First-principles data

Within HSEsol, AuAsO4 (I-4) is found to have a calculated band gap of 3.80 eV.
HfIn3N4 (Pm-3m) (-0.8% biaxial strain in the (110) plane) was studied in DFT (PBEsol), where its calculated band gap equals 0.00 eV.
Within DD-r2SCANH, monoclinic CsI2 (#12) (biaxially strained by +2% in the (100) plane, cell otherwise fixed) is found to have a calculated band gap of 3.33 eV.
hexagonal SnGe (#186) (+0.5% [0001] uniaxial strain) was studied in HSEsol, where its calculated band gap equals 0.00 eV.
tetragonal Y2Ag (#123) was studied in HSEsol+SOC, where its calculated band gap equals 0.00 eV.
Ti3Mo3IrAl (R3) was studied in HSE06 hybrid DFT, where its calculated band gap equals 0.00 eV.
trigonal TiWSe3Te (#156) was studied in HSE06+D3(BJ), where its calculated band gap equals 0.00 eV.
Within r2SCAN0, rhombohedral ErCsS2 (#166) (+2.4% (0001) biaxial strain) is found to have a calculated band gap of 3.93 eV.
4Hb-TaS2 (-1% (0001) biaxial strain) was studied in optB88-vdW, where its calculated band gap equals 0.00 eV.
rhombohedral Si3Ge7 (#160) (-1% (0001) biaxial strain) was studied in HSE06 hybrid DFT, where its calculated band gap equals 0.86 eV.
monoclinic In2B2O4SeS (#8) was studied in DD-PBE0+SOC, where its calculated band gap equals 2.84 eV.
cubic V (#223) was studied in HSE06 hybrid DFT, where its calculated band gap equals 0.00 eV. When V (Im-3m) is measured, the band gap is 0 eV (a metal, no gap).
Within HISS, orthorhombic TiZrSi2 (#26) is found to have a calculated band gap of 0.00 eV.
Within HISS, tetragonal VInO4 (#88) is found to have a calculated band gap of 4.01 eV.
Within HSE06 hybrid DFT, triclinic In2Ag2SeSTe2 (#1) is found to have a calculated band gap of 1.04 eV.
tetragonal Al2PAs (#115) was studied in PBE0-1/3, where its calculated band gap equals 3.04 eV.
cubic ZnGe2 (#225) was studied in optB88-vdW, where its calculated band gap equals 0.00 eV.
In4PAsSb2 (Pmm2) (-0.5% biaxial strain in the (001) plane) was studied in HSE03, where its calculated band gap equals 0.18 eV.
orthorhombic In5As3O3 (#25) was studied in SOGGA, where its calculated band gap equals 0.00 eV.
tetragonal CdLiCsS2 (#119) was studied in DFT (PBEsol), where its calculated band gap equals 2.14 eV.
tetragonal Au4Sc2Mg2B (#139) (lattice parameters set to Mg2Sc2Ir4B values) was studied in MGGAC, where its calculated band gap equals 0.00 eV.
Within TASK, ScGaO3 (R32) is found to have a calculated band gap of 5.66 eV.
rock-salt KCl (Fm-3m) was studied in DFT-LDA, where its calculated band gap equals 5.10 eV. Experimentally, it has a band gap of 8.69 eV (ambient conditions).
Within DFT (PBEsol), triclinic CdZn3Mg2S2Se4 (#1) is found to have a calculated band gap of 1.75 eV.
Within AM05, trigonal SnHg4Ge3S4 (#156) is found to have a calculated band gap of 0.00 eV.
Within HSE06 hybrid DFT, SnGe3Si8 (P3m1) is found to have a calculated band gap of 0.53 eV.
SrAu3 (R-3m) was studied in HSE06 hybrid DFT, where its calculated band gap equals 0.00 eV.
Within HISS, rhombohedral Al4InNAs4 (#160) is found to have a calculated band gap of 0.00 eV.
Within HISS+SOC, AgZnInSe3 (Cm) is found to have a calculated band gap of 1.31 eV.
orthorhombic Bi2Mg4AsPO12 (#38) was studied in DFT-LDA, where its calculated band gap equals 3.54 eV.
Within HSE06 hybrid DFT, rhombohedral AgLi3Cl4 (#160) (+2% (0001) biaxial strain) is found to have a calculated band gap of 4.21 eV.
Within DFT (PBEsol), trigonal AlInBaGe2 (#156) is found to have a calculated band gap of 0.00 eV.